DFT results

Compound, Symmetry, Method, Density of states within about 0.2 eV of the Fermi energy [states/eV per atom]
Ta4Al5, "I4/mmm, tetragonal", r²SCAN-L, 0.356